Compound	Symmetry	Method	Absorption cross section per unit volume of a small sphere in water from 400 to 700 nm [μm²/μm³]	Absorption cross section per unit volume of a small sphere in water from 700 to 1350 nm [μm²/μm³]
half-Heusler MgPtSb	-	r2SCAN	26	7.5
PbCl3	Pmmn	r2SCAN+rVV10	27	0.64
tetragonal RhRuO$_4$	I4$_1$md, No. 109	r2SCAN	19	9.7
orthorhombic V$_3$W$_2$Mo	Cmmm, No. 65	r2SCAN	11	4.3
TaNb2AlB8	P6/mmm	r2SCAN	15	4.2
monoclinic Ca$_2$RhGe$_2$	C2/m, No. 12	r2SCAN	17	7.4
trigonal LiAcPt$_2$Sn$_2$	P$\bar{3}$m1, No. 164	r2SCAN	24	5.7
tetragonal Ba$_3$Zr$_2$O$_6$	I4/mmm, No. 139	r2SCAN	5.2	11
orthorhombic LaYCuSi$_3$	Fmmm, No. 69	r2SCAN	15	4.0
monoclinic Zr$_2$CN	C2/c, No. 15	r2SCAN	24	12
tetragonal La$_2$PdAl$_4$Ge$_2$	I4/mmm, No. 139	r2SCAN	11	5.8
hexagonal Ti$_6$CoTe$_2$	P$\bar{6}$2m, No. 189	r2SCAN	12	4.3
orthorhombic Sr$_2$SnN$_2$	Cmce, No. 64	r2SCAN	5.8	9.6
tetragonal CaLa$_4$Al$_5$	P4/mmm, No. 123	r2SCAN	13	3.7
tetragonal Hf$_2$TaNb$_5$	I4/mmm, No. 139	r2SCAN	17	3.4
tetragonal Th$_8$In	I4/mmm, No. 139	r2SCAN	8.1	2.1